Computed values

compound & space group & system & method & remark & surface energy per unit area [J m-2] \\
\hline
Mn$_2$Hg$_5$(100) surface & P4/mbm, #127 & 4.9 Å film & HSEsol & doubtful: it includes the strain energy of another functional's geometry & 0.66 \\
Y2Pt2Bi & P4/mbm & (100) surface, 15.8 Å film & r2SCAN+SOC & doubtful: it includes the strain energy of another functional's geometry & 1.21 \\
Mg3Zr4 & P63/m & (0001) surface, 5.0 Å film & PET-OMAD-S (machine-learned potential) & - & 1.20 \\
ScFe$_4$Si$_2$(001) surface & P4$_2$/mnm, #136 & 3.7 Å film & PET-OMat-S (machine-learned potential) & - & 2.23 \\